Calculated properties

* YPtAl [P-62m], compare: structure: LDA against the same structure LDA energy relative to the lower-energy structure reported for its trial 28 meV/atom
* strontium zirconium telluride SrZrTe₃ [Pnma]: r2SCAN+rVV10 E_f -1.39 eV per atom
* PON [Fmm2]: r2SCAN+rVV10 volume 15.4 A^3/atom
* yttrium nickel oxide YNiO₃ [R3̄]: r2SCAN+U+rVV10 volume 10.4 A^3/atom
* potassium sodium silicide K₇NaSi₈ [Pa3̄]: HSE06 calculated band gap Eg 2.33 eV
* tungsten indium carbide W₂InC [P6₃/mmc]: r²SCAN volume 14.4 A^3/atom
* Sc-Mn-Co-Ni compound ScMnCoNi [F4̄3m]: r²SCAN net magnetization 1.26 μB/atom
* lanthanum rhodium boride LaRh₃B [Pm3̄m], (110) surface: r²SCAN surface energy per unit area 1.89 J/m2